DFT results

Q: What does PBE+D3 give for C₃Si₂Sn (Cmc2₁) (remark: doubtful: it includes the strain energy of another functional's geometry)?
A: The enthalpy of mixing ΔH_mix from the P63mc end members SiC and SnC is 21.22 meV atom⁻¹.